Calculated properties

r2SCAN gives a substitutional Cd impurity at the In site (Cd$_{In}$) in Ag$_{5}$In (space group R32, no. 155) (1 in 4) a substitution energy of 0.0 eV.